Simulation summary

With HSE, we obtain for near-interface N_O with added H in a-SiO2/a-InGaZnO4 (model 2) (1.5 Å into the amorphous InGaZnO4 from interface 1) (remark: one site in one model; a metastable level; the glass itself may hold the carrier; the passivant doesn't stay bonded at the defect; includes a wider rearrangement of the stack; an unsure charge correction; its depth differs with its charge; this method missed its lab check) a transition level above valence band of amorphous InGaZnO4 (+3/+2) of 1.98 eV and a transition level above valence band of amorphous InGaZnO4 (+2/+1) of 1.95 eV.